Calculated properties

1. gold (Au) in Fm-3m, no. 225: PBEsol + non-self-consistent spin-orbit coupling on rescaled r2SCAN geometries (remark: not checked against measurements) area-normalised bulk conductance in the ballistic limit ([001] direction, 300 K) 0.883 ×10¹⁵ S/m²
2. cubic zinc selenide, interstitial H diffusion, path: the lowest for long-range travel, charge +1: DFT (PBEsol) (remark: not checked against measurements) lowest principal component of the activation elastic dipole tensor, transition state minus the orientation average of the ground state (positive if the crystal expands) -5.6 eV, intermediate principal component of the activation elastic dipole, saddle point minus orientation-averaged ground state (positive if it expands the crystal) -0.9 eV, highest principal value of the activation elastic dipole tensor (saddle point minus orientation-averaged ground state, positive for expansion) -0.8 eV
3. 2H-tungsten diselenide in P63/mmc, no. 194, vanadium at the W position, dopant-favourable growth limit, (Δμ_V, Δμ_W) = (-2.57, -1.82) eV with respect to the elements: r2SCAN+rVV10 with HSE06 band edges (remark: not converged with the cell's size; not checked against measurements) energy of formation for net charge 0 with the electron chemical potential at the VBM 0.35 eV
4. dissociation of adsorbed SiHOH into adsorbed SiOH and H on Mo(321): RPBE//rev-vdW-DF2 (remark: not checked against measurements) ΔrE for separately adsorbed species -0.38 eV
5. clean amorphous Al2O3 surface, reaction Al* + HCOOH(g) → Al(HCOO)* + H* (on O) at a top Al atom (originally bonded to 3 O), A = 1.11 nm² per surface cell: RPBE//r2SCAN+rVV10 (remark: not checked against measurements; one patch of a glass that a learned potential made) reaction energy of the ligand's uptake -1.78 eV
6. gas-phase dissociation ZnMe(OPh) → ZnMe + OPh: r2SCAN-D4//ωB97X-D3(BJ) (remark: not checked against measurements) bond strength (BDE, 0 K) 3.03 eV
7. low-cristobalite SiO2 (101) facet terminated by single silanols at 4.9/nm², C atom (in C3H9O3Si; bonded to 3 H and Si; one of 2 alike) of the adsorbed product of the step O-SiMe3* + O3 → O-SiMe2(CH2-OOOH)* (earlier: SiMe3(NMe2) binds at O-H and loses NMe2 as HNMe2), surface coverage 0.61 nm⁻²: PBEsol ΔSCF on r2SCAN+rVV10 geometries (remark: not checked against measurements; the product may have lower forms) C 1s BE shift referenced to C attached to 3 H and one Si in TMSDMA vapor -0.06 eV
8. periodic (110) heterostructure of rutile-structured TiO2 and SiO2, 2 and 1 cation planes in turn, stress-free, space group Cmcm, the ideal rutile cell's axes a ≤ b: r2SCAN+rVV10 (remark: this method missed its lab check; functionals give different space groups; one mode may be slightly unstable; undoped rutile TiO2 comes out much too soft) soft-mode wavenumber along a 216 1/cm, frequency of the b-polarised soft phonon 216 1/cm, frequency of the soft mode polarized along c 90 1/cm, soft-mode dielectric strength normalised to the sum over all polar phonons (E ∥ a) 0.32, soft-mode dielectric strength normalised to the sum over all polar phonons (E ∥ b) 0.32, soft-mode fraction of the ionic dielectric tensor component ε_ion,cc 0.65
9. monoclinic HfO2 in P21/c, vacancy of Hf next to a vacancy of O, charge -3, spin 1/2, on the O site with 3 Hf at a mean 2.08 Å, about C1 symmetry, nucleus: O with 3 Hf at 2.05 to 2.11 Å, 2.11 Å from the atom with the most spin: HSE06 hybrid DFT ¹⁷O principal hyperfine coupling constant (smallest in magnitude) -3.49 MHz, intermediate-magnitude principal value of the ¹⁷O hyperfine tensor -4.30 MHz, ¹⁷O principal hyperfine coupling constant (largest in magnitude) -15.3 MHz, core-polarization contribution to the ¹⁷O isotropic hyperfine coupling constant 1.37 MHz
10. MIM structure with a monoclinic HfO2(010) dielectric, TiN(001) electrodes and 3.7 × 10¹⁴ cm⁻² of excess O, model's 48 O atoms bonded to three Hf in the monoclinic HfO2(010) in a stack: PBEsol on r2SCAN geometries (remark: atoms' shifts narrowly missed their lab check; one small model of the interface; the shift's zero is unsure by a few tenths of an eV) mean initial-state O 1s chemical shift referenced to the average binding energy in monoclinic HfO2(010) between 3 and 5.5 Å from the metal -0.20 eV, lowest oxygen 1s binding-energy shift excluding final-state screening, referred to the average photoemission line in monoclinic-phase HfO2(010) between 3 and 5.5 Å from the metal -0.35 eV, max. initial-state O 1s BE shift vs. the mean line in m-HfO2(010) 3–5.5 Å from the metal 0.14 eV
11. KNbO3 (perovskite), (001) thin film at a biaxial misfit strain of +3%, Amm2 symmetry, a ≤ b in pseudocubic notation: r2SCAN+rVV10 (remark: this method missed its lab check; the cell is polar, so this may be a frozen ferroelectric's response; r2SCAN+rVV10 missed a lab check of how strain shifts anatase's soft mode) soft-mode wavenumber along a 303 1/cm, frequency of the b-polarised soft phonon 303 1/cm, frequency of the soft mode polarized along c 199 1/cm, soft-mode dielectric strength normalised to the sum over all polar phonons (E ∥ a) 0.36, soft-mode dielectric strength normalised to the sum over all polar phonons (E ∥ b) 0.35, soft-mode fraction of the ionic dielectric tensor component ε_ion,cc 0.84
12. MoSi2 in I4/mmm, randomly placed Si vacancies, 12.2 per 100 lattice sites, or 18% of the Si sites, atoms at rest, averaged over directions: r2SCAN + Kubo-Greenwood on PBEsol geometries (remark: not checked against measurements; over 15% unsure, as the sampled cells differ; the host has few or slow carriers, so it may be off severalfold; the lattice partly rebuilt itself on relaxing; a cell changed shape, which a film might not allow; not fully relaxed) electrical resistivity in the T → 0 limit 264 micro-ohm cm, ρ_res/c (c = defect concentration) 22 μΩ cm per % of sites
13. amorphous InGaZnO4, O atom (bonded to 1 In, 1 Ga and 1 Zn; 2.70 Å from the defect) at an O vacancy holding two H (charge 0; as two H on metals; the missing O was bonded to 3 In and 1 Zn; nearest metals In at 1.8 Å, Zn at 2.0 Å, In at 2.2 Å, In at 2.6 Å and Ga at 3.5 Å): r2SCAN meta-GGA (remark: not checked against measurements; a learned potential made the glass; includes a lasting rearrangement of the glass; with the core hole its sign may differ) initial-state O 1s core-level shift (CLS) from the mean O binding energy in the defect-free film -0.21 eV, initial-state contribution to the O 1s binding energy shift, referenced to the same atom with no defect present -0.14 eV
14. the gas-phase oxidative addition Pt(CH3)2(cod) + CH4 → PtH(CH3)3(cod), cod: 1,5-cyclooctadiene: transition-state theory with Eckart tunneling on PW6B95-D3(BJ)//ωB97X-D3(BJ) (remark: the same calculation in ωB97M-V missed its lab check on rates; may be far slower at low pressure) log10(k∞/cm³ molecule⁻¹ s⁻¹) at 100 °C -44.2, log10(k∞/cm³ molecule⁻¹ s⁻¹) at 200 °C -37.7, log10(k∞/cm³ molecule⁻¹ s⁻¹) at 300 °C -33.4, log10(k∞/cm³ molecule⁻¹ s⁻¹) at 400 °C -30.4
15. SiC in P63mc, recoiling Si atom, 4H polytype, on one of the polytype's inequivalent sites, bonded to 4 C, 192-atom cell at 0 K, kicked about 3° off the line of one of its bonds, away from that neighbour, 69° from pointing at a bonded neighbour, 69° from the c axis, on a line that passes 1.6 Å from the C atom 3.2 Å ahead: r2SCAN molecular dynamics (remark: not checked against measurements) stored defect energy after relaxation (24.8 eV PKA) 14.27 eV
16. amorphous MoO3 with an OH density of 4.1 nm⁻², as a model of native Mo oxide, HfCl4 adsorbed on a full inhibitor layer of aniline (bound by aniline + OH* → C6H6N* + H2O; 2.7 per nm²), less one molecule per cell,, slab cell with a surface area of 1.46 nm²: transition-state theory on rev-vdW-DF2//r2SCAN+rVV10 (remark: not checked against measurements; one patch of a glass that a learned potential made; with estimated vibrations) activation energy of non-dissociative desorption at 250 °C (Arrhenius) 1.14 eV, decadic logarithm of the molecular desorption rate constant in s⁻¹ at 150 °C 4.2, decadic logarithm of the molecular desorption rate constant in s⁻¹ at 250 °C 6.9, decadic logarithm of the molecular desorption rate constant in s⁻¹ at 350 °C 8.6
17. β-silicon nitride in P63/m, no. 176, Sb_N, N site, CN = 3 (Si), d_avg = 1.74 Å, M = 0 μB (q = -2), 1 μB (q = -3): HISS (remark: it has rearranged away from the named sites; one charge is never the lowest (negative U); this method missed its lab check) ε(−3/−2) − Ev 6.04 eV, Ec − ε(−3/−2) 0.58 eV
18. wurtzite GaN alloyed with Zn and Zr at 12.5% and 12.5% of the cation sites, respectively, 0 GPa, Ga36Zn6Zr6N48 quasirandom supercell, single configuration, one polar domain: r2SCAN+rVV10 (remark: this method missed its lab check) piezoelectric modulus d33 8.9 pm/V, piezoelectric modulus d31 -3.6 pm/V, piezoelectric modulus d15 -3.6 pm/V, d33,f with in-plane substrate clamping, along c 5.96 pm/V
19. tetragonal (P42/nmc) ZrO2 co-doped with 3.12 at.% Sr and 3.12 at.% W (cation basis), stress-free, Zr30SrWO64 SQS supercell, one configuration: r2SCAN+rVV10 (remark: this method missed its lab check; functionals disagree widely) mean static k value at fixed strain 44.5, smallest principal value of εr^S (static) 20.5, intermediate principal value of the clamped static dielectric tensor 53.8, highest principal component of the static clamped-strain permittivity 59.3
20. the reaction CH3C(C)CHC(CH2)CH2* → CH3C(C)CC(CH2)CH2* + H* on Ru(10-15): harmonic transition-state theory on RPBE//rev-vdW-DF2 log10 of the rate constant of the forward reaction in s⁻¹ at 200 °C 6.1, log10 of the rate constant of the forward reaction in s⁻¹ at 300 °C 7.4, log10 of the rate constant of the forward reaction in s⁻¹ at 400 °C 8.4, log₁₀(k_−1/s⁻¹), reverse step, per site with θ = 1 for each reacting adsorbate, T = 300 °C 6.9
21. clean Co(0001), reaction [C4H9S]* + HfCl4 → Cl* + [C4H9S]HfCl3 at a full inhibitor layer of butanethiol (bound by BuSH → C4H9S* + ½ H2; 6.1 per nm²), slab cell with a surface area of 1.47 nm²: rev-vdW-DF2//r2SCAN+rVV10 (remark: not checked against measurements) E(adsorbed products) − E(separated reactants) 0.54 eV
22. gaseous GaCl2Br⁻, doublet, anion of: bromodichlorogallium: ωB97X-D3(BJ) stockholder (Hirshfeld) charge on Ga 0.13 e, Hirshfeld charge on each Cl atom -0.38 e, stockholder (Hirshfeld) charge on Br -0.38 e, net Hirshfeld spin population at the Ga site 0.67, Hirshfeld spin population per Cl atom 0.10, net Hirshfeld spin population at the Br site 0.12
23. Si(100)-(2×1) surface with all dimers doubly occupied by H (one per dimer atom), recoil ejection of Si from the surface, kick along the outward normal to the Si atom, which has 4 Si-Si bonds to the surface and lies 2.61 Å below the highest atom, 1.18 nm² cell at 0 K: r2SCAN molecular dynamics (remark: not checked against measurements) estimated outward kinetic energy of the ejected Si atom after a recoil of 12.36 eV 0.00 eV, estimated outward kinetic energy of the ejected Si atom after a recoil of 13.04 eV 1.00 eV
24. Ge1 Si1 in F-43m, no. 216, Ge PKA, struck atom coordinated to 4 Si, 144 atoms per cell, 0 K, momentum transfer along [-0.08 -1 -0.75], 33° off the direction to a bonded atom, Ge lying 3.9 Å downrange at a lateral offset of 0.6 Å: r2SCAN molecular dynamics (remark: not checked against measurements; the atoms were still rearranging at a trajectory's end; the damage lies in a narrow window, as a stronger kick left none) minimum recoil energy to leave any persistent lattice defect 16.4 eV, minimum recoil energy to create a vacancy–interstitial pair of either the recoiling atom or another atom 49.1 eV
25. the gas-phase dissociative electron attachment e⁻ + AlClBr2 → AlClBr⁻ + Br: r2SCAN-D4//ωB97X-D3(BJ) (remark: not checked against measurements) thermodynamic energy threshold E_thr at 0 K 1.99 eV
26. gas-phase ion-pair dissociation e⁻ + NbF2Cl2 → NbF2Cl⁺ + Cl⁻ + e⁻: PBE0-D3(BJ)//ωB97X-D3(BJ) (remark: not checked against measurements) thermodynamic energy threshold E_thr at 0 K 8.91 eV
27. first intermediate in the cleavage of the Ge–Si bond of the SiGe cluster model GeHF2-SiH3 by OH⁻ in water, 3 further explicit waters, etchant at 1 mol/L, associative path; at this point: adduct: B3LYP-D4/C-PCM length of the Ge–Si bond to the leaving group 2.392 angstrom, Ge–O bond distance (new bond) 1.839 angstrom, ∠(new bond, bond to LG) 117 deg
28. T-phase (P42/nmc) Hf0.5Zr0.5O2 (112) film with 12 layers of metal ions and vacuum on both sides, orientation given in the axes of a 3.6 × 3.6 × 5.2 Å cell, Hf planes alternating with Zr planes, both faces clean: r2SCAN+rVV10 (remark: this method missed its lab check; it may have no barrier to the lower form; only metastable) cation layer 1–2 spacing change vs. bulk (layer 1 at surface, avg. of both sides) -17.2 %, cation layer 2–3 spacing change vs. bulk (layer 1 at surface, avg. of both sides) 12.8 %, cation layer 3–4 spacing change vs. bulk (layer 1 at surface, avg. of both sides) -2.5 %, cation layer 4–5 spacing change vs. bulk (layer 1 at surface, avg. of both sides) 1.1 %, cation layer 5–6 spacing change vs. bulk (layer 1 at surface, avg. of both sides) 0.2 %, cation layer 6–7 spacing change vs. bulk (layer 1 at surface, avg. of both sides) -0.1 %
29. gaseous Ru(allyl), name: (allyl)ruthenium: r2SCAN-D4//ωB97X-D3(BJ) (remark: not checked against measurements) ionization energy without geometry relaxation 6.58 eV, first adiabatic ionization energy 6.52 eV
30. alpha-gallium nitride, Fe_i, charge +2, spin 2, about Cs symmetry, nucleus: Ga with 4 N at 1.93 to 1.99 Å, 3.91 Å from the atom with the most spin: DD-PBE0 on HSE06 geometries nuclear quadrupole coupling constant (NQCC) of gallium-69 19.3 MHz, atomic spin population (Voronoi partitioning) 0.016 electrons
31. cation-codoped polar orthorhombic ZrO2 containing Al (6.25% of cation sites) and Ta (6.25% of cation sites), zero stress, single Zr28Al2Ta2O64 SQS, homogeneous polarization switching via Pbcm, O ions crossing the cation planes: r2SCAN meta-GGA (remark: the same calculation in r2SCAN+rVV10 missed its lab check; real films switch at far lower fields) intrinsic coercive field from max. dE/dP along the path, forward switching 14.8 MV/cm, intrinsic coercive field from max. dE/dP along the path, backward switching 16.1 MV/cm
32. the gas-phase dissociative ionization e⁻ + 4-FC6H4NH2 → C6H5FN (SMILES [NH]c1ccc(F)cc1) + H⁺ + 2 e⁻, parent molecule: 4-fluoroaniline: CCSD(T)//ωB97X-D3(BJ) thermodynamic energy threshold E_thr at 0 K 17.44 eV